Within HSE06, CaH2I2K2 (I4/mmm) is found to have a calculated bandgap energy of 4.5 eV. CsF2PS2 (Amm2) was studied in r2SCAN+rVV10, where its calculated bandgap energy equals 4.0 eV. Within r2SCAN+rVV10, Li4AgI (R-3m) is found to have a largest local moment of 0.02 μ_B, a spontaneous magnetization of 0.02 T and a Fermi-level spin polarization magnitude of 8 %. Ba2GaS5Sb (Pnma) was studied in r2SCAN+rVV10, where its calculated bandgap energy equals 2.5 eV. Within PBE, Li5Ir2AlSi2 (R-3m) is found to have a crystallographic density Dx of 5.77 g/cm3, an energy relative to competing phases of 68 meV atom⁻¹, an E_coh of 3.97 eV per atom and a total density of states (TDOS) at EF of 0.31 per eV per atom. Within r2SCAN+U, HgCoO2 (P2/m) is found to have a crystallographic density Dx of 8.50 g/cm3 and an energy relative to competing phases of 86 meV atom⁻¹. Within r2SCAN+rVV10, AgFeSe2 (Pna21) is found to have a largest local moment of 3.42 μ_B, a spontaneous magnetization of 0.00 T and an E(lowest non-FM order) − E(FM) of -466 meV per magnetic atom. Within r2SCAN+rVV10, ReAlSi (P4/nmm) is found to have a vertical energy spacing from the valence band edge to the next band below of 0.13 eV, a smallest splitting between the lowest and next conduction bands near the conduction band minimum of 1.45 eV, a closest approach in energy of the top valence band to the next lower band around the VBM of 0.09 eV, a mean effective mass m* of the heavier charge carrier of 0.52 m0 and an electron–hole directional contrast of 23.7. Within G₀W₀@r2SCAN (with r2SCAN's spin-orbit coupling added), GaInS3 (Cmc21) is found to have a calculated direct QP gap (G₀W₀+SOC) of 3.18 eV and a calculated ΔEg (direct minus fundamental, SOC-corrected G0W0) of 0.15 eV. CeGeNi (F-43m) was studied in r2SCAN, where its ΔEf equals -0.7 eV per atom. Within rev-vdW-DF2, SiTeTh (I4/mmm) is found to have a mean atomic volume of 26 A^3/atom. PdRhO2 (R-3m) was studied in PBEsol, where its electrical resistivity of a square nanowire 8 nm wide at 300 K equals 13.9 μΩ-cm.